First-principles data

ωB97X-D3(BJ) gives gaseous PH2(SiH3)⁻ (doublet, anion of: (silyl)phosphine) (remark: the ion is at best metastable) a P-H distance (center to ligand) of 1.420 Å, a P-Si distance of 2.536 Å, a H-P-H angle of 93 degrees and a H-P-Si angle of 96 degrees.